{"compound": "BaNiO₃", "space_group": "P6₃mc", "system": "In_{Ni}, site fraction 1/6", "method": "DFT-HSE06", "calculated widest gap near the Fermi level [eV]": 3.193, "calculated gap between filled and empty levels [eV]": 0.000}
{"compound": "Ta₂GaC MAX phase", "space_group": "P6₃/mmc", "system": "La_{Ta}, site fraction 1/16", "method": "DFT-HSE06", "density of states within about 0.4 eV of the Fermi level [states/eV per atom]": 0.294}